Calculated properties

HSE06 gives an O vacancy in amorphous InGaZnO4 of low density (4.75 g/cm³) (168-atom sample no. 7, Fermi level at the conduction band minimum, against ½O2) (remark: a learned potential made the glass; not checked against measurements) a sum of the lowest formation energy and the long-range migration barrier, charge +2 of 4.34 eV. detailed balance with unit sticking on r2SCAN+rVV10//rev-vdW-DF2 predicts that TaF$_{3}$(ads) on TaSi$_{2}$(10$\bar{1}$2) with Si termination (remark: the same calculation in rev-vdW-DF2 missed its lab check on binding energies; some starts fell apart, so it may be short-lived) has a log₁₀ of the desorption rate coefficient in s⁻¹ at 200 °C of -18.6, a log₁₀ of the desorption rate coefficient in s⁻¹ at 300 °C of -12.4 and a log₁₀ of the desorption rate coefficient in s⁻¹ at 400 °C of -8.1. ωB97M-V//ωB97X-D3(BJ) gives the Mn(CO)₅⁻ + Cl dissociation channel of electron attachment to an isolated MnCl(CO)₅ molecule (remark: not checked against measurements; far from the other functionals; the double hybrid and the other functionals disagree) a thermodynamic threshold (T = 0 K) of 1.16 eV. CCSD(T)//PBE0-D3(BJ) gives the gas-phase reaction IrF6 + NH3 → IrF5(NH2) + HF (remark: not checked against measurements; the barrier from the reactants' complex may be much higher) a ΔH‡ (298 K), one step, relative to separated reactants of 86.6 kJ mol⁻¹. r2SCAN-D4/SMD//B3LYP-D4 predicts that the aqueous cleavage of the Si-O bond of SiF3-OSi(OH)3 (a cluster model of SiO2) by water (helped by ethylenediamine) (3 further explicit waters, etchant at 1 mol/L, associative path) (remark: this method missed its lab check; the change with temperature is unreliable) has a lg(k/s⁻¹) per bond from Eyring theory at 80 °C and c(etchant) = 1 mol/L of 6.5. r2SCAN+rVV10 gives MoCl5 adsorbed on dried amorphous SiO2, with strained, exposed Si and 1.4 free OH per nm² (1.45 nm² cell) (remark: one patch of a glass that a learned potential made; the slab has a lower form) a difference in cell dipole moment, after minus before adsorption (positive if its positive end points outward) of 0.17 e Å, a shift in the adsorption energy due to zero-point vibrations of 0.03 eV and a harmonic adsorption entropy at 250 °C and 1 bar of -197 J/(mol K). a collision-limit estimate on CCSD(T)//PBE0-D3(BJ) gives the gas-phase reaction TeMe(iBu) → TeMe + iBu (remark: not checked against measurements; spin-orbit coupling is treated only roughly) a log10(k∞,max/s⁻¹) at 200 °C of -5.2, a log10(k∞,max/s⁻¹) at 300 °C of -0.9 and a log10(k∞,max/s⁻¹) at 400 °C of 2.1. HISS gives an O vacancy holding two H in amorphous In-Zn oxide (In:Zn = 1:1) (avg. over sites) (remark: a learned potential made the glass; not checked against measurements) an E$_{CBM}$ - E(0/2+) of -0.73 eV and an energy separation E$_{C}$ − E$_{T}$ for the +2/0 transition, each charge state having made any downhill hop of -0.57 eV. HSE06 on r2SCAN geometries gives an O atom (neighbours Zn at 1.99 Å (which has 4 O), In at 2.16 Å (6 O), In at 2.19 Å (5 O), Ga at 2.21 Å (5 O); 3.92 Å from the defect) at an O vacancy holding one H (charge 0; as H on metal; the missing O was bonded to 3 In and 1 Zn; nearest metals In at 1.8 Å, Zn at 2.1 Å, In at 2.2 Å, In at 2.4 Å and Ga at 3.3 Å) in non-crystalline In–Ga–Zn oxide with [In]:[Ga]:[Zn] = 2:1:1 (remark: a learned potential made the glass; it may ionize in a larger cell; this form is never the stable one in HSE06) a s-projected atomic spin population (PAW sphere) of 0.009 electrons and an on-site p spin magnetisation within the PAW radius of 0.079 electrons. r2SCAN on HSE06 geometries gives an aluminum substitutional neighboring a gold substitutional in diamond cubic elemental silicon (Fd$\bar{3}$m) (charge +1, spin 1/2, about Cs symmetry, nucleus: Si with 3 Si at 2.33 to 2.37 Å and 1 Au at 2.45 Å, 4.12 Å from the atom with the most spin, mean of 2 alike) a net spin within the atom's Voronoi cell of 0.069 electrons. rev-vdW-DF2//r2SCAN+rVV10 predicts that (cyclopentadienyl)tris(dimethylamido)hafnium adsorbed on a full inhibitor layer of hexanethiol (bound by HexSH + OH* → C6H13S* + H2O; 4.2 per nm²) on amorphous HfO$_{2}$ surface bearing 6.7 OH groups per nm² (in-plane cell area 1.19 nm²) (remark: not checked against measurements; one patch of a glass that a learned potential made) has an E$_{ads}$ of the molecule (negative = bound) of -0.64 eV. r2SCAN + harmonic transition-state theory gives diffusion of interstitial hydrogen in iridium monosilicide (IrSi) (Pnma) (over-barrier hopping only, along [010], where transport is fastest, 1 bar H$_{2}$ atmosphere, treated as an ideal dilute solution without compound formation) (remark: not checked against measurements) a base-10 logarithm of the permeability in atoms per meter per second at 100 °C of 5.5, a base-10 logarithm of the permeability in atoms per meter per second at 400 °C of 11.6 and a base-10 logarithm of the permeability in atoms per meter per second at 800 °C of 14.5. r2SCAN + harmonic transition-state theory predicts that a Ga dangling bond (backed by three N) near the interface of Al2O3 on Al0.25Ga0.75N(0001) (0.9 Å into the Al0.25Ga0.75N from interface 1, the Ga face, (0001), of Al0.25Ga0.75N against Al2O3, total charge 0, reaction: Ga• + HCl → Ga-Cl + H) (remark: one path at one site in one model; the released atom ends up bonded, not free; only H's modes are counted; no tunnelling; not checked against measurements) has a factor by which the reverse reaction is faster with hydrogen than with deuterium at 125 °C of 0.7 and a factor by which the reverse reaction is faster with hydrogen than with deuterium at 400 °C of 1.0. ωB97M-V/SMD//B3LYP-D4 predicts that Ge-H scission by F⁻(aq) (SiGe model cluster: Ge(SiH$_{3}$)(OH)$_{2}$-H) (associative pathway, 3 additional explicit waters, etchant concentration 1 mol/L) (remark: this method missed its lab check; in ωB97M-V/SMD it lies below a neighboring minimum, so is no barrier from that side) has a ΔG(TS3, H transfer) vs. separated reactants at 25 °C of 132.7 kJ mol⁻¹. r2SCAN+SOC + Boltzmann transport with a constant mean free path gives PtSn$_{4}$ (Ccce) (structure optimized with r2SCAN, axes chosen so that b > a > c) (remark: the same calculation in r2SCAN missed its lab check) an apparent carrier concentration from the magnitude of the mean Hall coefficient at 295 K of 1.77 ×10²² cm⁻³ and a Hall mobility per nm of mean free path at 295 K of 1.24 cm² V⁻¹ s⁻¹. rev-vdW-DF2//r2SCAN+rVV10 gives the reaction BuSH → SBu* + H* (by S-H scission, opening one of the surface's Si-Ge bonds; BuSH = butanethiol) on Si0.5Ge0.5(100), with OH on each dimer's Si and H on its Ge, on alternate sides of the row (1.22 nm² cell) (remark: r2SCAN+rVV10 missed its lab check on barriers; one random arrangement of the alloy) an activation energy E$_{a}$ referenced to the adsorbed state of 1.14 eV and a ΔE‡ relative to the separated reactants of 0.50 eV. r²SCAN gives Cl-doped amorphous Ga-Zn-O (one Cl_O, Ga:Zn = 1:1) (O site, d(Ga–O) = 1.84, 1.86 Å and d(Zn–O) = 1.94 Å in the defect-free cell) (remark: a learned potential made the glass; not checked against measurements; one site in one model; includes a lasting rearrangement of the glass) an E$_{CBM}$ - E(1−/1+) of -0.46 eV. RPBE//rev-vdW-DF2 gives adsorbed CFO on W(110) (remark: the same calculation in rev-vdW-DF2 missed its lab check) a formation energy ΔE$_{f}$ with respect to gaseous H$_{2}$O, CH$_{4}$, HF and H$_{2}$ of 1.59 eV. r²SCAN predicts that the Σ3 (55-1)/(117)[1-10] asymmetric tilt grain boundary in fluorite CoSi2 (remark: not checked against measurements; may depend on the cell's size) has a specific grain boundary energy of 1.213 J m-2 and an excess volume per unit area of 0.23 angstrom. RPBE + defect scattering theory gives a vanadium substitutional in elemental rhodium (Rh) (Fm$\bar{3}$m) a Δρ$_{0}$/c in the dilute limit of 2.26 μΩ cm per at.%. r2SCAN+rVV10//rev-vdW-DF2 predicts that Co(Me-amd)2 adsorbed on Al/Co-terminated CoAl(110) (Me-amd: N,N'-dimethylacetamidinate) (remark: the same calculation in rev-vdW-DF2 missed its lab check on binding energies; may be bound too weakly, as this method favours another spin; the slab's lower magnetic state isn't used) has a G$_{ads}$ (harmonic), 10 Pa, 200 °C of -1.88 eV, a G$_{ads}$ (harmonic), 10 Pa, 300 °C of -1.47 eV and a G$_{ads}$ (harmonic), 10 Pa, 400 °C of -1.06 eV. DD-r2SCAN predicts that a copper dopant on an indium site in cubic diindium trioxide (global-minimum configuration found for each charge state) (remark: the spin is unsure; the supercell may bias an open shell's anisotropy; not checked against measurements) has a minimum dE_f/dε over defect orientations for biaxial tensile strain in the (001) plane, q = +1, E$_{F}$ at the VBM of 47 meV/%, a maximum dE_f/dε over defect orientations for biaxial tensile strain in the (001) plane, q = +1, E$_{F}$ at the VBM of 111 meV/%, a lowest slope of formation energy vs. tensile strain among defect orientations, uniaxial stress along [110], charge +1, Fermi level at the valence band maximum of 12 meV/% and a max ∂E$_{form}$/∂ε for [110] uniaxial stress, tension positive, maximum taken over orientations, charge state q = +1, ε$_{F}$ = VBM of 38 meV/%. RPBE gives a 4-atom Pd cluster on bare β-Mo2N(001) (lowest form found, unreacted with the surface) (remark: the same calculation in r2SCAN+rVV10 missed its lab check; this method wrongly makes the bulk metal magnetic) an E$_{f}$/atom, referenced to the bulk metal of -0.11 eV. HSE06 on r2SCAN geometries predicts that one extra Ga atom in carbon-doped silicon oxide (SiCOH) with a 1:3 methyl-to-Si ratio (ground-state site in each structural model, averaged over models) (remark: not checked against measurements; the glass is a bond-switching model) has an E(1+/2+) - E$_{VBM}$ of 0.47 eV and an E(0/1+) - E$_{VBM}$ of 5.10 eV. HSE06 on r2SCAN+rVV10 geometries predicts that (In, Ta):ZrO$_{2}$, antipolar orthorhombic Pbca, In/(all cations) = 3.12%, Ta/(all cations) = 3.12% (fully relaxed, single Zr$_{30}$InTaO$_{64}$ SQS) (remark: not checked against measurements) has a ΔE relative to the polar Pca2_1 phase of -7.5 meV per formula unit. r2SCAN on r2SCAN+rVV10 geometries gives a C atom (in C2H3O2; bonded to 2 O and C) of reacted acetic acid (split into C2H3O2 (on Al) and H (on O)) on bare α-Al2O3(0001) (coverage 0.73 per nm²) (remark: other products may be lower) an atoms-in-molecules (AIM) charge on C in the ground state of 1.66 e. DD-PBE0 on r2SCAN geometries predicts that an extra Ga atom in hydrogenated amorphous carbon (a-C:H) with 36% H (charge +1, Fermi level at mid-gap, mean over cells' lowest sites) (remark: not checked against measurements; the glass is a bond-switching model; the glass settled further in some cells) has a solution energy relative to a free gallium atom of 0.11 eV. ωB97M-V/SMD//B3LYP-D4 gives the transition state in the aqueous cleavage of the Y-O bond of Y(OH)2(H2O)-OSi(OH)3 (a cluster model of a silicate of Y) by acid hydrolysis with H3O⁺ (3 further explicit waters, etchant at 1 mol/L, hydrolysis; at this point: Y-O breaks) an Y-O WBO (bond to leaving group) of 0.09, an IAO partial charge of the central Y of 1.50 e and a q$_{IAO}$(leaving O) of -1.05 e. r2SCAN-D4//PBE0-D3(BJ) predicts that the gas-phase reaction GeEt2 → GeHEt + C2H4 (remark: not checked against measurements) has a ΔH$_{rxn}$ at 298 K of 123.8 kJ mol⁻¹. harmonic transition-state theory on r2SCAN+rVV10//rev-vdW-DF2 gives MoO$_{2}$* dissociation to MoO* + O* over the hexagonal MoSi$_{2}$(10$\bar{1}$1) surface with Si termination (remark: the same calculation in rev-vdW-DF2 missed its lab check on barriers) a 200 °C forward rate constant, log10(k/s⁻¹) of 3.0, a 300 °C forward rate constant, log10(k/s⁻¹) of 4.7, a 400 °C forward rate constant, log10(k/s⁻¹) of 5.9 and a log10 of the reverse rate constant in s⁻¹ at 300 °C, per site at unit coverages of 7.5. harmonic transition-state theory on RPBE//rev-vdW-DF2 gives the reaction Ru(acac)3* → Ru(acac)2* + acac* on Ru(0001) precovered with 3.8 NH per nm² (1.59 nm² cell, acac: acetylacetonate) (remark: the barrier may be too high, as the path starts above the reactants' lowest state; DFT didn't follow the whole path; may be too fast, as any rise to the separated fragments isn't counted; the reactant is unbound in this method, so this means little) a 200 °C forward rate constant, log10(k/s⁻¹) of 6.2, a 300 °C forward rate constant, log10(k/s⁻¹) of 7.3 and a 400 °C forward rate constant, log10(k/s⁻¹) of 8.1. r2SCAN with HSE06 band edges gives Cl on As's site in zinc-blende GaAs (F-43m) (with the pure elements as reservoirs) (remark: not checked against measurements) a formation energy ΔE$_{f}$ with the Fermi level at the center of the bandgap of 0.85 eV and a favored charge state for the Fermi level at the gap center of 2 e.